Calculated properties

[PET-OMAD-S (machine-learned potential)] Rb₂AgInBr₆ (space group Fm-3m): shear modulus (VRH average) = 10.44 GPa, Hill Young's modulus E_H = 27.78 GPa, second-order elastic constant C11 = 47.68 GPa, second-order elastic constant C12 = 17.14 GPa, second-order elastic constant C44 = 8.06 GPa, ν_H = 0.331